First-principles data

| Compound | Symmetry | Functional | Largest lasting moment of a d shell in the paramagnet [μB] | Largest instantaneous moment of a d shell [μB] | Mass enhancement of the quasiparticles |
|---|---|---|---|---|---|
| NbTaCaBaO6 | No. 216 | PBEsol+DMFT | 0.289 | 1.565 | 1.243 |
| MoSe2 | P-3m1 | PBEsol+DMFT | 0.091 | 1.783 | 1.103 |